According to r2SCAN+rVV10, the reaction Si-OH + HF → Si-F + H2O of one molecule with one Si-OH bond in Si36O75H6 model of amorphous SiO2 with a 1:6 OH-to-Si ratio (at one 1.6 Å bond picked for a low product, with the attacked Si bonded to 4 O, and the leaving O to 1 H and 1 Si at an angle of 118° to the bond, in the product) (remark: the glass is a bond-switching model) has an interatomic distance from the attacked Si center to the F of the reacting molecule of 1.58 Å.

According to r2SCAN+rVV10, the reaction Si-H + HF → Si-F + H2 of one molecule with one Si-H bond in hydrogenated amorphous silicon carbide (SiC:H) with 42% H (modelled as Si40C44H60) (at one 1.49 Å bond picked for a low transition state, with the attacked Si bonded to H at 1.49, C at 1.86, C at 1.90 and C at 1.92 Å, and the leaving H to 1 Si, in the product) (remark: the glass is a bond-switching model) has an interatomic distance from the attacked Si center to the F of the reacting molecule of 1.62 Å.

According to r2SCAN+rVV10, the reaction Si-H + HF → Si-F + H2 of one molecule with one Si-H bond in hydrogenated amorphous SiCN with 39 atomic percent hydrogen (simulated as Si36N22C28H54) (at one 1.5 Å bond picked for a low product, with the attacked Si bonded to 1 H, 2 N and 1 C, and the leaving H to 1 Si, in the product) (remark: the glass is a bond-switching model) has an interatomic distance from the attacked Si center to the F of the reacting molecule of 1.64 Å.

At the r2SCAN+rVV10 level, the reaction Si-CH3 + HF → Si-F + CH4 of one molecule with one Si-CH3 bond in porous OSG low-k dielectric (SiCOH) with Si:CH3 = 3:2 (represented by Si27C18O45H54) (at one 1.84 Å bond picked as typical, with the attacked Si bonded to 3 O and 1 C, and the leaving C to 3 H and 1 Si at angles of 111°, 111° and 111° to the bond, in the product) (remark: the glass is a bond-switching model) shows an interatomic distance from the attacked Si center to the F of the reacting molecule of 1.59 Å.

At the r2SCAN+rVV10 level, the reaction Si-H + HF → Si-F + H2 of one molecule with one Si-H bond in Si-rich hydrogenated amorphous silicon nitride (a-SiN:H, 13 at.% H, Si52N56H16 supercell) (at one 1.49 Å bond picked for a low transition state, with the attacked Si bonded to 1 H, 2 N and 1 Si, and the leaving H to 1 Si, in the product) (remark: the glass is a bond-switching model) shows an interatomic distance from the attacked Si center to the F of the reacting molecule of 1.62 Å.

At the r2SCAN+rVV10 level, the reaction Si-CH3 + HF → Si-F + CH4 of one molecule with one Si-CH3 bond in organosilicate glass (SiCOH) with CH3/Si = 1 (Si22C22O33H66 model) (at one 1.85 Å bond picked for a low product, with the attacked Si bonded to 3 O and 1 C, and the leaving C to 3 H and 1 Si at angles of 110°, 110° and 113° to the bond, in the product) (remark: the glass is a bond-switching model) shows an interatomic distance from the attacked Si center to the F of the reacting molecule of 1.60 Å.

According to r2SCAN+rVV10, the reaction Si-CH3 + HF → Si-F + CH4 of one molecule with one Si-CH3 bond in OSG (SiCOH) with one methyl group per three Si atoms (modeled as Si30C10O55H30) (at one 1.84 Å bond picked as typical, with the attacked Si bonded to 3 O and 1 C, and the leaving C to 3 H and 1 Si at angles of 111°, 111° and 111° to the bond, in the product) (remark: the glass is a bond-switching model) has an interatomic distance from the attacked Si center to the F of the reacting molecule of 1.58 Å.